1. bare Cu(110) slab, surface Cu atom (bonded to 7 Cu, and to O of the adsorbate; 0.1 Å above the adsorbate-free surface's top heavy atom; one of 2 alike) beside the adsorbed product of the step H2O → OH* + H* (H2O dissociates at a bond to H), coverage = 0.93/nm2: r2SCAN+rVV10 (remark: the product may have lower forms) lower end of the Cu–Cu bond-length range 2.47 Å, longest Cu–Cu bond length 2.58 Å, bond length between surface Cu and adsorbate O 1.92 Å